Crystal  Space group  Method  Remark  Energy of mixing from AgAuS and AgAuSe in the P21/m structure [meV/atom]
Au4Ag4Se3S  No. 8  optB86b-vdW  doubtful: it includes the strain energy of another functional's geometry  4.408
Ag2Au2SeS  Pm  optB86b-vdW  doubtful: it includes the strain energy of another functional's geometry  5.238